{"compound": "O4PtRh", "space_group": "Cmmm", "method": "optB88-vdW", "N(E) within ~0.4 eV of EF [states/eV per atom]": 0.609}
{"compound": "S2SeTi3", "space_group": "P-6m2", "method": "GFN1-xTB (tight binding)", "N(E) within ~0.4 eV of EF [states/eV per atom]": 2.718}